Calculated properties

crystal, system, functional, result
first transition state in the aqueous cleavage of the Sn-N bond of Sn(OH)3-NHSn(OH)3 (a cluster model of the oxidised surface of a nitride of Sn) by H2O2 (keeping its O-O bond), "3 further explicit waters, etchant at 1 mol/L, a path on which the metal first binds the new group; at this point: Sn-O forms and H transfer", B3LYP-D4/C-PCM, Sn-N bond distance (bond to the leaving group) 2.124 Å; absolute value of the imaginary frequency 113 cm^-1; incipient Sn–O bond length 2.887 Å; angle between the forming bond and the leaving-group bond 82 deg
the gas-phase protolysis SnCl2 + HN(CH3)2 → Sn(N(CH3)2)Cl + HCl, -, ωB97X-D3(BJ), "distance between the newly bonded Sn and N atoms in the first product 2.01 Å; Mayer bond order between the newly bonded Sn and N atoms in the first product 1.04; q_Sn (Hirshfeld, product 1) 0.40 e; newly formed H–Cl bond distance in product 2 1.28 Å; H-Cl Mayer BO (bond formed, product 2) 0.99"